Calculated properties

| Crystal | Space group | Theory | Result |
|---|---|---|---|
| Zr7C6 | R-3 | r2SCAN | volume 14.2 Å³/atom |
| RbTl2BiSe3 | P213 | r2SCAN+rVV10 | B<sub>0</sub> 21 GPa |
| rhombohedral Ta<sub>13</sub>S<sub>27</sub> | R3 | r2SCAN+rVV10 | ΔH<sub>f</sub> -1.13 eV/atom |
| tetragonal CdIn<sub>2</sub>GeN<sub>4</sub> | I-42m | r2SCAN+rVV10 | ΔH<sub>f</sub> -0.15 eV/atom |